## amorphous InGaZnO4 of low density (4.75 g/cm³), In atom (neighbours O at 2.08, 2.12, 2.25 and 2.32 Å; nearest metal Ga at 2.95 Å; 1.89 Å from the defect) with the most spin in its sphere at an O vacancy (charge +1; the missing O was bonded to 1 In and 2 Zn; nearest metals In at 1.9 Å, Zn at 2.4 Å, Zn at 2.7 Å, Ga at 3.2 Å and Ga at 3.4 Å)
HSE06 on r2SCAN geometries results
remark: not checked against measurements; a learned potential made the glass; this method's Ga and In couplings were 30 to 70% too small in two measured radicals; the isotropic part lacks core polarization; this form is never the stable one in HSE06
isotropic hyperfine parameter a for In-115: 4963 MHz
¹¹⁵In hyperfine coupling tensor principal component (smallest in magnitude): 4871 MHz
intermediate-magnitude principal value of the ¹¹⁵In hyperfine tensor: 4879 MHz
¹¹⁵In hyperfine coupling tensor principal component (largest in magnitude): 5139 MHz